First-principles data

At the LAK on r2SCAN geometries level, a Zn atom (bonded to 4 O at 1.98 to 2.06 Å) in amorphous In-Ga-Zn oxide (In:Ga:Zn = 4:2:3) (defect-free, quenched sample 1) (remark: such values missed their lab check; a learned potential made the glass) shows a ⁶⁷Zn C_Q of -12.3 MHz.

According to PBEsol, Hf₀.₅Zr₀.₅O₂ in space group Pca2₁ (No. 29) ((101) film, +3% biaxial strain, one Hf₁₆Zr₁₆O₆₄ SQS) (remark: not checked against measurements) has an average low-frequency dielectric constant at constant strain of 30.1, a κ along the surface normal of the film (static, fixed strain) of 26.8, a mean electronic dielectric constant of 5.32, a long-axis (a) static dielectric constant, strain-clamped of 22.3, a static dielectric constant along b at fixed strain of 34.1 and an ε_c at fixed strain (static, polar axis) of 33.8.

At the transition-state theory on optB88-vdW//r2SCAN+rVV10 level, the reaction OH* + aniline → NHPh* + H2O on amorphous Ta2O5 with 4.7 OH per nm² (1.27 nm² cell, gas at 10 Pa) (remark: r2SCAN+rVV10 missed its lab check on sticking probabilities; one patch of a glass that a learned potential made; the slab has a lower form) shows an Arrhenius activation energy at 250 °C, relative to the adsorbed state of 1.28 eV, a log10 of the rate constant from the adsorbed state in s⁻¹ at 250 °C of 0.3, a decadic logarithm of the reverse reaction rate constant, k in s⁻¹, at 250 °C of 10.3 and a log10 of the reactive sticking coefficient at 250 °C of -3.8.

According to binary-encounter-Bethe (BEB) theory on Hartree-Fock orbitals with an ωB97M-V threshold, gaseous dmbd (name: 2,3-dimethyl-1,3-butadiene) (remark: not checked against measurements) has a ⟨σ_ion v⟩ for Maxwellian electrons at kT_e = 2 eV of 4.3e-16 m³/s, a ⟨σ_ion v⟩ for Maxwellian electrons at kT_e = 3 eV of 3.1e-15 m³/s, a ⟨σ_ion v⟩ for Maxwellian electrons at kT_e = 5 eV of 1.9e-14 m³/s and a ⟨σ_ion v⟩ for Maxwellian electrons at kT_e = 10 eV of 9.8e-14 m³/s.

According to r2SCAN+rVV10, an Al atom (bonded to 3 H and N) of gaseous (ethyldimethylamine)trihydridoaluminium (AlH3(NEtMe2)) (isolated-molecule calculation) has an Al-H bond distance of 1.60 angstrom and an Al-N bond distance of 2.05 angstrom.

According to HSE06-D3(BJ)//r2SCAN+rVV10, the etch step (*Si)GeH2(OH) + HF(g) → *SiH + GeH2F(OH)(g) (HF breaking the last Ge-Si back bond) on (111) surface of silicon with one H atop every top-layer Si atom (1.15 nm^2 surface supercell) (remark: r2SCAN+rVV10 missed its lab check on barriers) has a forward activation barrier starting from the adsorbed reactant of 2.12 eV, a ΔE_TS (relative to the separated reactants) of 1.60 eV and a reverse activation energy from the adsorbed products of 1.87 eV.

According to optB88-vdW//r2SCAN+rVV10, the reaction O-H* + Ru(EtCp)2 → O-Ru(EtCp)* + EtCpH (Ru(EtCp)2 = bis(ethylcyclopentadienyl)ruthenium) at a full inhibitor layer of acetic acid (bound by AcOH + OH* → C2H3O2* + H2O; 5.7 per nm²), less one molecule per cell, on wurtzite CoO(0001) with 5.7 bridging OH per nm² (a model of cobalt's native oxide) (1.40 nm² cell) (remark: not checked against measurements; from a constrained structure, not a true saddle; this method nearly closes the oxide's gap) has a saddle-point energy relative to the isolated reactants of 2.40 eV, an E_TS − E_IS, with the adsorbed state as initial state (IS) of 3.40 eV and an inhibitor-induced shift in transition-state energy (inhibited minus uninhibited surface, each at its best site) of 1.78 eV.

At the rev-vdW-DF2 level, SiI3N(C(CH3)(NCH3))(CH3) adsorbed on Ni-terminated δ-Ni2Si(100) (axes b < a < c) (remark: a lower, chelated state may have been missed; some starts fell apart, so it may be short-lived) shows a minimum adsorbate–surface N–Ni distance of 1.98 angstrom, a minimum adsorbate–surface I–Ni distance of 2.52 angstrom, a r_max(C–N), adsorbate-internal bonds of 1.48 angstrom, a r(C–C) within the adsorbate of 1.50 angstrom, a nitrogen–silicon bond length in the adsorbate of 1.75 angstrom and a r_max(Si–I), adsorbate-internal bonds of 2.52 angstrom.